Simulation summary

DFT-PBEsol run on PtCo6Ge4 (space group #156), under biaxial strain of +3% in the (0001) plane finished: cell parameter a = 4.068 Å, c = 10.05 Å, mass per unit volume = 9.676 g/cm3, mean nearest-neighbour (NN) spacing = 2.359 Å, shortest Co nearest-neighbour distance = 2.308 Å, maximum first-shell bond length around cobalt = 2.785 Å
RPA@PBEsol run on PtFe7 (space group #139) (remark: doubtful: it includes the strain energy of another functional's geometry) finished: formation energy from the elements = -0.1 eV per atom